Computed values

| Crystal | Symmetry | System | Theory | Calculated band gap [eV] | expt. |
|---|---|---|---|---|---|
| ReGe$_2$ (rhenium germanide) | C2/m | (100) surface plane, 4.0 Å film | r2SCAN | 0.0 | - |
| GeO$_2$ (germanium dioxide) | P6$_3$/mmc | - | LDA | 2.7 | GeO2 (amorphous): optical gap = 5.63 eV |
| IrNiGe$_2$ (iridium nickel germanide) | Pmn2$_1$ | (100) surface plane, 3.6 Å film | r2SCAN | 0.0 | - |
| Sc3InN4 | C2/m | - | PBEsol | 0.9 | - |
| BiSbSeTe$_2$ | R3m | ultrathin sheet, 3 layers | HSE06@PBE | 0.5 | - |
| B2 FeRh | Pm-3m | (110) surface, 6.4 Å film | PBEsol | 0.0 | - |
| ordered Cd$_{0.5}$Hg$_{0.5}$S | P3m1 | - | HSE06 | 1.2 | - |
| Ti$_2$SnS$_3$Se$_3$ | - | ultrathin sheet | LDA (VWN) | 0.0 | - |